Computed values

HSE06 run on Th2O2SeS [P4mm] finished: theoretical least direct gap = 1.82 eV
r²SCAN+rVV10 run on Al3PbTe4 [R-3m] finished: theoretical least direct gap = 0.97 eV
HSE06 run on ZnRe2O8 [P-3m1] finished: theoretical least direct gap = 5.71 eV
HSE06 run on Ag2Te [Pbcm] finished: theoretical least direct gap = 1.46 eV, theoretical band gap with spin-orbit coupling = 1.17 eV, density = 6.61 g/cm³, energy above competing phases = 19 meV/atom [lab value: Ag2Te (P21/c): band gap = 0.06 eV; Ag2Te (hessite, P21/c): density = 8.4 g/cm³ (calculated from X-ray cell)]
HSE06 run on BaCs3F5 [P-6m2] finished: theoretical least direct gap = 7.43 eV
r2SCAN run on NaScTe2 [I41/amd] finished: theoretical least direct gap = 0.92 eV
HSE06 run on NaBi(CO3)2 [C2/c] finished: theoretical least direct gap = 5.22 eV, theoretical band gap with spin-orbit coupling = 4.32 eV, density = 4.48 g/cm³, energy above competing phases = 9 meV/atom
r2SCAN run on NaRa(CO3)F [P-6] finished: theoretical least direct gap = 3.96 eV